MGGAC predicts that MgCrF5 (C2/c) (spins parallel) has a theoretical band gap of 3.10 eV.